Computed values

Compound, Space group, Functional, Result
Li4BaPrCr8 intermetallic, "Ima2, orthorhombic", DFT-PBE, volume 17 Å³/atom
Mo3ReS8 (molybdenum rhenium sulfide), "Pmm2, orthorhombic", PBE+D3(BJ), longest distance from S to its first shell of neighbours 2.440 Å